Calculated properties

wurtzite GaN (P63mc), O on N's site next to interstitial F, charge +1, spin 1/2, about C1 symmetry, nucleus: Ga with 4 N at 1.95 to 1.96 Å, 2.7 Å from the atom with the most spin; DD-PBE0 on HSE06 geometries (remark: this charge is never the stable one); N↑ − N↓ in the atom's Voronoi cell: -0.001 electrons
diamond cubic Si (Fd-3m), Be on Si's site, charge -1, spin 1/2, about C3v symmetry, nucleus: Si with 4 Si at 2.36 Å, 7.6 Å from the atom with the most spin, mean of 3 alike; HSE06 (remark: probably depends on the cell's size); N↑ − N↓ in the atom's Voronoi cell: 0.010 electrons; p-projected spin magnetization within the atom's PAW sphere: 0.004 electrons